Simulation summary

S at the Σ11 (113)[1-10] symmetric tilt grain boundary in fcc Ir, most stable interstitial site, one solute atom per 0.86 nm² by r2SCAN (remark: this method missed its lab check) → segregation energy ΔE_seg from a bulk Ir substitutional site (negative if bound) 0.50 eV